DFT results

Compound	Space group	Functional	Remark	Formation enthalpy [eV/atom]
Mo$_3$Ru$_2$Cu	P4/mmm, #123	OFR2	doubtful: it includes the strain energy of another functional's geometry	0.15